Computed values

| Crystal | Functional | Remark | Result |
|---|---|---|---|
| Bi(0001) on LiTaO3(11−20) (lithium niobate structure) | r²SCAN+rVV10 | this method failed a lab check: a work of adhesion's change between two substrates | work of interfacial separation per unit area 0.26 J m⁻²; adhesion work (no more than twice the surface energy of the metal) 0.26 J m⁻²; equilibrium wetting angle θ_eq 100 deg |
| cubic Cu3NbSe4(100) grown on cubic Ge(100) | r²SCAN+rVV10 | - | interface separation energy 0.55 J m⁻²; interfacial dipole energy 0.68 eV |
| cubic HoAs(100) grown on monoclinic B4C(010) | r²SCAN+rVV10 | this method failed a lab check: work of separation | interface separation energy 1.76 J m⁻² |
| R-3c Al2O3(01-12) on P3221 SiO2(01-11) | r²SCAN+rVV10 | - | interface separation energy 1.48 J m⁻²; interfacial dipole energy -0.49 eV |
| TiN(001)/LiCl(001) stack | r²SCAN+rVV10 | this method failed a lab check: a work of adhesion's change between two substrates | work of interfacial separation per unit area 0.37 J m⁻² |
| tetragonal InGaP2(001) [zincblende (100)] grown on cubic GaP(100), fit 2 | r²SCAN+rVV10 | - | interface separation work (W_sep) 2.75 J m⁻²; dipole at the interface 0.03 eV |
| trigonal Ta2C(01-11) grown on SiO2(100) (I-42d) | r²SCAN+rVV10 | this method failed a lab check: work of separation | interface separation energy 1.58 J m⁻² |
| cubic NiAl(110) grown on rhombohedral LaSb5O12(10-14) | r²SCAN+rVV10 | this method failed a lab check: work of separation | interface separation energy 2.03 J m⁻² |